First-principles data

Na adatom on freestanding h-BN (monolayer) with a four-atom pore, made by removing one N and its three neighbours, with each of the 6 rim atoms capped by a single H / rev-vdW-DF2 on r²SCAN+rVV10 geometries (remark: the same calculation in r2SCAN+rVV10 missed its lab check) / binding energy at the most stable site, relative to the free atom (positive = bound) 0.20 eV / ETS (through-sheet penetration, free atom = 0) 1.04 eV / energy at the most stable site relative to an adatom on the pristine sheet -0.05 eV / ΔETS for passing through the sheet (ref. adatom on pristine sheet) 1.19 eV